Computed values

HSE06+D3(BJ) gives As<sub>i</sub><sup>0</sup> in CuPt-ordered GaAlAs<sub>2</sub> (calculated in a cell of 28 atoms) a calculated gap between filled and empty levels of 0.655 eV, a net spin moment of the cell of 1 μB and a largest spin moment on one atom of 0.172 μB. SCAN gives cubic In<sub>4</sub>Sb<sub>3</sub>As [P-43m, no. 215] a calculated gap between filled and empty levels of 0.000 eV. PBEsol gives V<sub>C</sub><sup>0</sup> in rhombohedral Sc<sub>2</sub>CS [R3m, no. 160] (calculated in a cell of 28 atoms) a calculated gap between filled and empty levels of 0.000 eV. HSE06 predicts that rhombohedral Sn<sub>2</sub>STe [R-3m, no. 166] has a calculated gap between filled and empty levels of 0.000 eV. LDA gives Al<sub>Ge</sub> in trigonal GeSi<sub>11</sub> [P3m1, no. 156] (site fraction 1/4) (remark: doubtful: the moment doesn't fit the electron count, so bands are partly filled on this k-mesh) a calculated gap between filled and empty levels of 0.000 eV. HSE06 gives N<sub>O</sub> (site 8 of 8) in trigonal MgZn<sub>7</sub>O<sub>8</sub> [P3m1, no. 156] (x_N = 12.5%) a calculated gap between filled and empty levels of 0.000 eV. rVV10 predicts that a neutral Se-on-Mo antisite (next to 3 Se and 3 Te) in Mo2SeTe3 [P3m1] (24-atom cell) has a calculated gap between filled and empty levels of 0.000 eV. WC gives N<sub>Ge</sub> in diamond-cubic Ge [Fd-3m, no. 227] (x_N = 6.25%) (remark: doubtful: the moment doesn't fit the electron count, so bands are partly filled on this k-mesh) a calculated gap between filled and empty levels of 0.000 eV.